First-principles data

crystal; symmetry; system; method; calculated band gap [eV]; observed
CdTeMoO6; No. 113; -3% (001) biaxial strain; HSE06@PBE; 4.35; unstrained CdTeMoO6 (tetragonal, P-421m): band gap = 3.59 eV
alpha-quartz-type gallium arsenate; -; -; HSE06@PBE; 5.05; -
SnFe3C; No. 221; -; GGA-PBEsol; 0.00; -
BiGaCu6; No. 187; -0.5% (0001) biaxial strain; RPBE; 0.00; -
SnTiPb2O6; No. 225; -; GGA-PBE; 2.55; -
Hf6S10TeSe; -; sheet, isotropic in-plane strain of +3%; GGA-PBE; 1.03; -
ReTiS2Se2; No. 187; -; r²SCAN+rVV10; 0.00; -
orthorhombic germanium monosulfide; No. 62; -; HSE06@PBE; 1.66; band gap = 1.8 eV (orthorhombic)